Computed values

crystal	system	theory	remark	bond-averaged F-Ge ICOHP for added F atoms with Ge coordination number 1 [eV]	mean fluorine–germanium bond order (ICOBI) for added fluorine bound to 1 Ge
Ge(100)-(2×1), with one H on each dimer atom, after adsorbing 2.3 HF per nm²	1.28 nm² cell	r²SCAN+rVV10	a rebuilt layer, which a real surface needn't reach; from a provisional projection	-6.48	0.62